First-principles data

C40 WSi₂, manganese atom occupying a silicon lattice site, substituted fraction x = 1/18 by DFT-PBEsol (remark: doubtful: the moment doesn't fit the electron count, so bands are partly filled on this k-mesh) → net spin magnetic moment per cell 3.388 Bohr magnetons, largest atomic spin magnetic moment 2.890 Bohr magnetons
Zr₂VS₄Te₂, bismuth atom occupying a tellurium lattice site (next to 2 V and 1 Zr) in a sheet, substituted fraction x = 1/6 by rMS-RPBEl → DOS within ~0.4 eV of EF 0.256 states/eV per atom, electron spin polarization in an energy window around EF 55.35 %, net spin magnetic moment per cell 4.688 Bohr magnetons, largest atomic spin magnetic moment 1.778 Bohr magnetons
YRhAl₅ intermetallic (space group No. 123), cadmium atom occupying an aluminum lattice site (12-fold site), with 10% cadmium by DFT-r2SCAN → DOS within ~0.4 eV of EF 0.264 states/eV per atom
half-Heusler VRuSb (space group No. 216) by HISS → calculated band gap Eg 1.37 eV
MgCd2Zn5O8 (space group Pm) by DFT-r2SCAN → theoretical density 5.672 g/cm³, average nearest-neighbor distance 1.992 Å, cell length a 5.754 Å, b-axis lattice constant 3.294 Å, cell parameter along the c axis 11.02 Å, conventional-cell β 99.50 deg
Co₂WSiGe (space group No. 63) by BEEF-vdW → atomic volume 13.1 Å³/atom
ordered Hf₀.₄Zr₀.₆Se₁.₄Te₀.₆ (space group No. 8), two-dimensional structure, layer number N = 1 by DFT (LDA) → DOS within ~0.2 eV of EF 0.205 states/eV per atom
VAu₃ intermetallic (space group No. 129) by DFT-HSE06 → DOS within ~0.2 eV of EF 0.485 states/eV per atom
ordered AlAs₀.₂₅Sb₀.₇₅ (space group No. 121) by DFT-PBEsol (remark: doubtful) → relative permittivity εr (electronic contribution, averaged over directions) 11.59, long-wavelength index of refraction (isotropic average) 3.404
zirconium tantalum tungsten carbide (Zr₂Ta₂WC₅) (space group No. 12), neutral hydrogen interstitial, relative to the pure elements, supercell of 30 atoms by DFT-PBEsol → formation energy 1.63 eV
Co2Pd3Ni4 (space group C2/m) by DFT-r2SCAN → cell length a 10.94 Å, b-axis lattice constant 3.631 Å, cell parameter along the c axis 5.792 Å, theoretical density 10.17 g/cm³, average nearest-neighbor distance 2.487 Å, conventional-cell β 107.5 deg
Fe₄Pt₄Pd₂MnNi₅ (space group No. 10) by DFT-PBEsol → Ni–neighbour distance averaged over the 12 closest atoms 2.616 Å, Mn–neighbour distance averaged over the 12 closest atoms 2.647 Å